Calculated properties

compound & symmetry & case & functional & surface energy per unit area [J m⁻²] \\
\hline
Ho$_8$Ga$_{15}$Sb & #187 & (10$\bar{1}$1) facet & r2SCAN meta-GGA & 1.01 \\